DFT results

harmonic transition-state theory on RPBE//rev-vdW-DF2 run on cyclo[CH(O)CH₂CH₂CHCHCH]* → chd* + O* on Ru(0001), chd: 1,3-cyclohexadiene finished: log10(kf/s⁻¹) at 200 °C = 7.2, log10(kf/s⁻¹) at 300 °C = 8.4, log10(kf/s⁻¹) at 400 °C = 9.2, lg(k_rev/s⁻¹) at 300 °C, site-normalised, unit coverages = 1.3
r2SCAN ΔSCF on r2SCAN+rVV10 geometries run on bare NiAl(110), Cl atom (bonded to Al and Ni of the surface) of reacted WCl6 (split into Cl4W (on Al and Ni) and 2 × Cl (on Al and Ni)), coverage 1.08 per nm² (remark: not checked against measurements; other products may be lower) finished: Cl 2p3/2 core-level shift (CLS) from Cl bound to W in gas-phase WCl₆ after conversion to the vacuum scale by adding the adsorbate-free surface's work function = -2.25 eV, initial-state contribution to the Cl 2p3/2 core-level shift relative to Cl bonded to W in gas-phase WCl₆, with the work function of the adsorbate-free surface added = -0.14 eV, Cl 2p3/2 core-level shift minus its initial-state part, both relative to Cl bonded to W in gas-phase WCl₆ and with the adsorbate-free surface work function added = -2.11 eV
PBE0-D3(BJ)//ωB97X-D3(BJ) run on the gas-phase dissociative ionization e⁻ + ZnMeEt → ZnMe + C2H5⁺ + 2 e⁻ (remark: not checked against measurements) finished: minimum energy thermochemically required for the reaction at 0 K = 10.90 eV
r2SCAN-D4//ωB97X-D3(BJ) run on gaseous WF2Cl⁻, triplet, anion of: chlorodifluorotungsten (remark: the singlet is spin-contaminated, so the true gap is probably about twice this) finished: S–T gap E_singlet − E_triplet (without ZPVE) = 0.23 eV
HSE06 on r2SCAN+rVV10 geometries run on a free-standing (111) film of 3 cation layers cut from cubic P-43m ZrO2, bare, held to its symmetry (remark: not checked against measurements; keeps its phase only while its symmetry is held; the k-mesh can miss a band edge) finished: electron affinity χ referenced to the bulk CBM on the side with the higher vacuum level = 2.55 eV, depth of the bulk conduction band minimum below vacuum on the lower-vacuum-level side = 2.50 eV
RPBE//rev-vdW-DF2 run on reaction MoO₂Br₂* + Si* → MoO₂Br* + SiBr* on Mo(110) precovered with 10.7 Si per nm², A = 1.12 nm² (remark: the surface itself rearranges; only an estimate, as no saddle converged) finished: ΔΔE_TS (covered − clean, each vs. gas phase) = 2.97 eV
HSE06 on r2SCAN+rVV10 geometries run on wurtzite Al0.83Sc0.17N with Lu on 12.5% of the cation sites, stress-free, one quasi-random Al34Sc8Lu6N48 cell, uniform polarization reversal through the layered hexagonal structure finished: calculated bandgap (at the transition state) = 3.04 eV
B2GP-PLYP-D3(BJ)//ωB97X-D3(BJ) run on gaseous TiBr2, name: titanium dibromide finished: VIE = 8.29 eV
transition-state theory on rev-vdW-DF2//r2SCAN+rVV10 run on a-SiO₂ slab with 4.1 surface OH per nm², reaction O-[C4H12NSi]* + Hf(NEtMe)4 → O-Hf(NEtMe)3* + [C4H12NSi]NEtMe (Hf(NEtMe)4 = tetrakis(ethylmethylamido)hafnium) at a full inhibitor layer of bis(dimethylamino)dimethylsilane (bound by SiMe2(NMe2)2 + H* → SiC4H12N* + C2H7N; 2.1 per nm²), less one molecule per cell,, 1.45 nm² supercell, gas pressure 10 Pa (remark: not checked against measurements; one patch of a glass that a learned potential made; the reference layer relaxed to a lower form; the slab has a lower form; with estimated vibrations) finished: log10 of the net turnover frequency in s⁻¹ at 150 °C, neglecting competing reactions = -20.1, log10 of the net turnover frequency in s⁻¹ at 250 °C, neglecting competing reactions = -16.9, log10 of the net turnover frequency in s⁻¹ at 350 °C, neglecting competing reactions = -14.7
PBE0-D3(BJ)//ωB97X-D3(BJ) run on splitting of a free SiCl₂Br molecule into neutral SiCl₂ and Br fragments (remark: not checked against measurements) finished: BDE(0 K) = 2.33 eV
r2SCAN run on Pb2ZrTiO6 in R3m, interstitial Ta (remark: the guest may have taken a host atom's site; this charge state isn't settled) finished: minimum Ta–O interatomic distance in charge state +5 = 1.92 Å, minimum Ta–O interatomic distance in charge state +4 = 1.92 Å, minimum Ta–O interatomic distance in charge state +3 = 1.92 Å
PBE0-D3(BJ)//ωB97X-D3(BJ) run on gas-phase dissociative electron attachment e⁻ + HfI(NMe2)3 → Hf(NMe2)3⁻ + I (remark: not checked against measurements) finished: minimum energy thermochemically required for the reaction at 0 K = 4.16 eV
DD-PBE0 run on interstitial O₂ molecule in amorphous In-Ga-Zn oxide (In:Ga:Zn = 2:1:1), at a site beside a void where it rests at charge 0 as a triplet O2 molecule, with O bonded to In at 2.54 Å, In at 2.57 Å, and O bonded to no metal (remark: a learned potential made the glass; not checked against measurements, and a related check on crystals missed; one site in one model) finished: trap depth Ec − Et (0/-) = 1.30 eV
rev-vdW-DF2//r2SCAN+rVV10 run on bare W(110) surface, reaction MoCl5 → MoCl4* + Cl* at a full inhibitor layer of 1-hexene (bound by BuCHCH2 → C6H11* + ½ H2; 3.4 per nm²), supercell area of 1.48 nm² (remark: not checked against measurements; from a constrained structure, not a true saddle; the inhibitors move aside, over an unknown barrier; the top may be a constrained point on the way into the layer) finished: transition-state energy relative to the separated reactants = -1.03 eV, change in transition-state energy on inhibition, inhibited minus uninhibited, most favourable site on each surface = 5.11 eV
PBE0-D3(BJ)//ωB97X-D3(BJ) run on neutral Cl loss channel in DEA to gaseous MoO₂Cl₂(OH₂) leaving MoO₂Cl(OH₂)⁻ as a loosely bound complex (remark: not checked against measurements; a ground state's spin is unsure) finished: minimum energy thermochemically required for the reaction at 0 K = 1.55 eV
r2SCAN+rVV10 run on bare TiSi₂ (C54) (001), reaction HfCp2Me2 → Hf(C5H5)2Me* + Me* (with further changes of bonds; HfCp2Me2 = bis(cyclopentadienyl)dimethylhafnium), supercell area of 1.57 nm² (remark: this method missed its lab check on barriers; a lower path may exist; a lower, reacted state exists; the slab has a lower form) finished: activation barrier from the adsorbed state = 0.72 eV
harmonic transition-state theory on rev-vdW-DF2 run on surface reaction CHOH_ads → CH_ads + OH_ads at the Co/Si-terminated (100) surface of CoSi (remark: this method missed its lab check on barriers) finished: log10(kf/s⁻¹) at 200 °C = 5.1, log10(kf/s⁻¹) at 300 °C = 6.4, log10(kf/s⁻¹) at 400 °C = 7.4, lg(k_rev/s⁻¹) at 300 °C, site-normalised, unit coverages = -2.6
HSE06 run on wurtzite BeO in P63mc, interstitial Cu (remark: a lower state may be missing; the carriers may be the host's own; a further charge may be stable; this method missed its lab check) finished: lowest stable net charge = -1 e
r2SCAN run on SiC in F-43m, coherent twin boundary on (111), a rotation twin, with 10×10²⁰ free holes per cm³ finished: expansion normal to the fault plane = 0.009 Å
scalar-relativistic ωB97M-V run on Ag + Te system (two neutral atoms in free space), lowest electronic state found, relative to the separated-atom limit (remark: not checked against measurements) finished: energy relative to the separated atoms at R = 1.4 Å = 46.53 eV, energy relative to the separated atoms at R = 1.5 Å = 29.54 eV, energy relative to the separated atoms at R = 1.6 Å = 18.49 eV, energy relative to the separated atoms at R = 1.8 Å = 6.423 eV, energy relative to the separated atoms at R = 2 Å = 1.132 eV, energy relative to the separated atoms at R = 2.2 Å = -1.114 eV
rev-vdW-DF2 run on one Nb atom on free-standing monolayer 1H-TaS2 with one S vacancy in the upper face (remark: the same calculation in r2SCAN+rVV10 missed its lab check) finished: E_bind at the most favourable binding site, free-atom reference, positive when bound = 6.49 eV, saddle-point energy for passing through, measured from the free-atom limit = -4.23 eV, formation energy at the most stable site, referenced to bulk Nb = 0.86 eV, ETS for penetration vs. bulk Nb = 3.12 eV, energy relative to an adatom on the pristine sheet at its deepest site = 0.39 eV, saddle-point energy for permeation through the sheet, relative to an adatom on the pristine sheet = 2.65 eV
r2SCAN with semicore states run on amorphous In-Ga-Zn-O (In:Ga:Zn = 2:2:1), O atom (bonded to 3 In at 2.06 to 2.11 Å), no defects, quench #7 (remark: such values missed their lab check; a learned potential made the glass) finished: nuclear quadrupole coupling constant C_Q of ¹⁷O = 4.26 MHz
r2SCAN-D4/SMD//B3LYP-D4 run on water attack facilitated by NH₃(aq) on the SiN_x model cluster Si(NH₂)₃-NH₂ with rupture of the Si–N bond, extra explicit waters: 3, etchant: 1 M, mechanism: associative, path: alternative to the lowest found (remark: this method missed its lab check; ωB97M-V's Si-N barriers are far below those from measured etch rates) finished: largest free energy barrier at 25 °C measured from the reactants or any preceding minimum = 51.9 kJ/mol
r2SCAN+rVV10 run on tetragonal (P42/nmc) HfO₂ with Zr on 25% of the cation sites, the dopants occupying adjacent cation planes in turn, normal to the b axis of the polar phase, fully relaxed Hf₂₄Zr₈O₆₄ supercell finished: unit-cell volume per cation site = 33.11 Å3
PBEsol ΔSCF on r2SCAN+rVV10 geometries run on bare RuAl(110), surface Ru atom (bonded to 8 Al and 6 Ru; 2.1 Å below the surface's top heavy atom; one of 8 alike) (remark: its lab check passed, but had no case like this) finished: binding energy offset of the ruthenium 3d5/2 photoemission peak from the substrate's own peak = 0.14 eV
HSE06 run on TiRh3 in Pm-3m (remark: not checked against measurements) finished: spin-summed Fermi surface area = 39.0 Å⁻², mean Fermi velocity vF = 6.83 ×10⁵ m/s, N(EF) = 0.571 states/(eV atom)
LAK on r2SCAN geometries run on amorphous In-Ga-Zn oxide (In:Ga:Zn = 1:3:6), Zn atom (bonded to 4 O at 1.91 to 2.03 Å), defect-free, quenched sample 4 (remark: such values missed their lab check; a learned potential made the glass) finished: electric quadrupole interaction constant C_Q(⁶⁷Zn) = 24.0 MHz
PBE0-D3(BJ)//ωB97X-D3(BJ) run on gaseous HfCl3(OMe), name: trichloro(methoxo)hafnium (remark: not checked against measurements) finished: VIE = 10.83 eV, adiabatic IP = 10.44 eV, adiabatic electron affinity (EA_a) = 0.60 eV, VDE (anion) = 2.09 eV
r2SCAN run on PtAl2 in Fm-3m, F trapped at a vacancy of Pt, F next to 2 Al finished: Bader charge on F = -1.01 e, V_Bader(F) = 14.1 Å3
r2SCAN+rVV10 run on tetragonal (P42/nmc) ZrO₂:Sc with Sc at a cation-site fraction of 6.25% and compensating V_O at an O-site fraction of 1.56%, lattice-matched to the polar phase's (111) plane under +1% biaxial strain, own minimum-energy orientation, cation disorder from a single Zr₃₀Sc₂O₆₃ SQS (remark: not checked against measurements) finished: ε∞ (mean) = 5.04
r2SCAN+rVV10 run on H-terminated Si₀.₅Ge₀.₅(100)-(2×1) with one H per dimer atom, etch step (*GeH)(*Si)2SiH + H2O(g) → (*Si)2SiH(OH) + *GeH2 (H2O breaking the Si-Ge dimer bond), initial d(Si–H) = 1.49 Å, d(Si–Si) = 2.35 and 2.36 Å, d(Si–Ge) = 2.46 Å at the reacting Si, 2.46 Å bond cleaved, 1.22 nm² supercell (remark: one random arrangement of the alloy) finished: change in surface-normal dipole per cell at the TS vs. the pre-reaction surface (outward positive) = 0.37 e Å, Hirshfeld charge of the reacting Ge in the TS = -0.03 e, Hirshfeld charge of the reacting Si in the TS = 0.14 e, Hirshfeld charge of the reacting O in the TS = -0.14 e, Hirshfeld charge of the reacting H in the TS = 0.14 e, out-of-plane dipole change per cell with the reaction products still adsorbed (relative to the surface before reaction, positive outwards) = 0.06 e Å
HISS + one-dimensional multiphonon theory with HSE06 coupling run on ordered Hf₀.₅Zr₀.₅O₂ in Pc, Pt_Hf, net magnetization 1 μB (q = -5), 0 μB (q = -6) (remark: it has rearranged away from the named sites; one charge is never the lowest (negative U); an unsure charge correction; the repulsion is overstated; such values missed their lab check badly, and real capture can be far faster) finished: electron-capture cross section of the -5 charge state at 300 K, direct multiphonon process = 5e-23 cm²